DFT results

Within CCSD(T)//ωB97X-D3(BJ), the gas-phase dissociative electron attachment e⁻ + Rh(C2H4)2 → Rh(C2H4)⁻ + C2H4 (remark: not checked against measurements) is found to have a thermochemical threshold energy at 0 K of 0.90 eV.